C$_{6}$H$_{4}$S$_{4}$ (P2$_{1}$/c, #14) by DD-RSH-CAM → calculated band gap 3.15 eV
CoS (I4/m) by GGA-PBEsol → calculated band gap 0.00 eV
Nb$_{3}$Co$_{2}$Al$_{3}$ (P$\bar{6}$2m, #189) by DFT-LDA → calculated band gap 0.00 eV
Ga$_{2}$Al$_{4}$P$_{3}$Sb$_{3}$ (P$\bar{4}$m2, #115), P-4m2 order with 44% unlike pairs by r²SCAN → calculated band gap 0.80 eV
cesium hexafluorosilicate (Cs$_{2}$SiF$_{6}$) (Fm$\bar{3}$m, #225), +1% biaxial strain in the (111) plane by HSE → calculated band gap 9.03 eV
InGa$_{5}$Al$_{2}$P$_{2}$As$_{6}$ (Fmm2, #42), -1.5% biaxial strain in the (001) plane by HSE → calculated band gap 1.71 eV
Co$_{2}$Hf$_{3}$Si$_{4}$ (C2/m, #12) by r²SCAN → calculated band gap 0.00 eV
CH$_{3}$F$_{2}$NOS (P$\bar{1}$, #2), -1% biaxial strain in the (100) plane by rVV10 → calculated band gap 4.38 eV
WTiSSe2Te (P3m1) by HSE → calculated band gap 0.00 eV
SrAgSn (P$\bar{6}$m2, #187) by r2SCAN+D3(BJ)-ATM → calculated band gap 0.00 eV
Zn$_{2}$Ga$_{2}$N$_{2}$SO (Pm, #6) by MS1 → calculated band gap 0.57 eV
CdSnSTe (P2/m, #10) by HSE → calculated band gap 0.00 eV
Cu$_{2}$CdSnSeTe$_{3}$ (Cm, #8), -3% uniaxial strain along [100], other dimensions held by DFT-LDA → calculated band gap 0.00 eV
C4H10F4GeS2 (P21/c) by GW (G0W0 from r2SCAN) → calculated band gap 7.72 eV
Ag$_{2}$SnS$_{2}$Te (Cmc2$_{1}$, #36), +1% uniaxial strain along [100] by SCAN0 → calculated band gap 1.99 eV
C4H4Cl2HgN2O (P21/c), at 4.5 GPa by r2SCAN+rVV10 → calculated band gap 2.86 eV
LiBi$_{3}$O$_{8}$ (C2/m, #12) by HSE (remark: doubtful) → calculated band gap 0.93 eV
VRe (Pm$\bar{3}$m, #221) by DFT-LDA → calculated band gap 0.00 eV
Ta$_{7}$Co$_{6}$ (R$\bar{3}$m, #166) by GGA-PBEsol → calculated band gap 0.00 eV
Sc$_{2}$HfZr$_{2}$Co$_{2}$ (P1, #1), -2% uniaxial strain along [100] by HSE → calculated band gap 0.00 eV
CoAu$_{2}$NiIn (P3m1, #156), on the lattice of CoAu2AgIn by PBEsol+DMFT → calculated band gap 0.00 eV
SnIrF$_{6}$ (R$\bar{3}$, #148), on the lattice of PbIrF6 by r²SCAN (remark: doubtful) → calculated band gap 0.00 eV
Ba$_{3}$ZrTi$_{2}$O$_{9}$ (Amm2, #38) by GW (G0W0 from r2SCAN) → calculated band gap 3.62 eV
PdCo3Ni4Ge4 (P3m1) by PBEsol+DMFT → calculated band gap 0.00 eV
AlGaN$_{2}$ (R$\bar{3}$m, #166) by GW (G0W0 from HSE06) → calculated band gap 4.12 eV
hexagonal zinc indium sulfide (P$\bar{3}$m1, #164) by B1WC → calculated band gap 1.26 eV; vs experimental value: ZnIn2S4 (phase not stated): band gap 2.2 eV
CdZn3S2Te2 (R3m) by HSE → calculated band gap 0.72 eV
GaIn$_{3}$AlN$_{5}$ (R3m, #160) by HISS → calculated band gap 1.97 eV
BeCdSeTe (P$\bar{4}$m2, #115) by GGA-PBEsol → calculated band gap 1.23 eV
Mg$_{2}$Be$_{2}$ZnTe$_{5}$ (R3m, #160), at 1 GPa by HSE → calculated band gap 0.00 eV
HfTi2PdNi3P4 (Pm), at 8 GPa by optB88-vdW → calculated band gap 0.00 eV
Sn$_{3}$Pb$_{3}$S$_{2}$Te$_{4}$ (Pm, #6) by DFT-LDA → calculated band gap 0.00 eV